[r²SCAN] F-43m GaSb containing 5.5×10²⁰ cm⁻³ of Sn_Ga defects (3.12% of Ga sites), periodically repeated neutral impurity, at the pure host's r2SCAN+rVV10 lattice constants, SOC not included (remark: not checked against measurements): free electrons per dopant = 1
[LAK on r²SCAN geometries] F-substituted cubic SrTiO3 (Pm-3m) ([F] = 2.1×10²¹ cm⁻³, 4.17% of O sites), periodic charge-neutral doping, pristine r2SCAN lattice constants, SOC not included (remark: not checked against measurements; forms that distort the whole host were lower): free electrons per dopant = 1
[LAK on r²SCAN geometries] heavily sulfur-doped 3C-SiC (F-43m) with 1.56% silicon-site substitution (7.6×10²⁰ cm⁻³), ordered doping, neutral -43m-symmetry centers, lattice parameters constrained to undoped r2SCAN values, excluding spin-orbit coupling (remark: not checked against measurements; another form is close in energy, and other methods may prefer it): free electrons per dopant = 2
[HSE06 on r²SCAN geometries] InSb (F-43m) with Sn on 3.12% of the In sites (4.5×10²⁰ cm⁻³), periodic array of neutral dopants, at the undoped r2SCAN+rVV10 lattice, no spin-orbit coupling (remark: not checked against measurements): free electrons per dopant = 1, calculated host E_g without dopants = 0.317 eV
[r²SCAN] InSb (F-43m) with Te on 1.56% of the Sb sites (2.3×10²⁰ cm⁻³), periodic array of neutral dopants, at the undoped r2SCAN+rVV10 lattice, no spin-orbit coupling (remark: not checked against measurements): free electrons per dopant = 1
[r²SCAN] Cl-substituted cubic ZnS (F-43m) ([Cl] = 4.0×10²⁰ cm⁻³, 1.56% of S sites), periodic charge-neutral doping, pristine r2SCAN lattice constants, SOC not included (remark: not checked against measurements): free electrons per dopant = 1
[TASK on r²SCAN geometries] 3C-SiC crystal (F-43m) with 1.5×10²¹ selenium atoms per cubic centimeter incorporated on 3.12% of its carbon sites, periodic charge-neutral doping, pristine r2SCAN lattice constants, SOC not included (remark: not checked against measurements): free electrons per dopant = 2
[r²SCAN] chlorine-doped In2O3 (Ia-3) containing 4.8×10²⁰ cm⁻³ of substitutional Cl_O (1.04% of that sublattice), periodic charge-neutral doping, pristine r2SCAN lattice constants, SOC not included (remark: not checked against measurements): free electrons per dopant = 1
[r²SCAN] F-43m GaSb containing 5.5×10²⁰ cm⁻³ of Ge_Ga defects (3.12% of Ga sites), periodically repeated neutral impurity, at the pure host's r2SCAN+rVV10 lattice constants, SOC not included (remark: not checked against measurements): free electrons per dopant = 1
[LAK on r²SCAN geometries] Tl-doped InGaZnO4 (R3m, 11.1% of Zn sites substituted, 1.4×10²¹ cm⁻³), Ga and Zn on separate crystal planes, periodically arranged neutral dopants, cell fixed to the undoped r2SCAN one, spin-orbit interaction omitted (remark: not checked against measurements; one dopant per cell can't show mixed charge states): free electrons per dopant = 1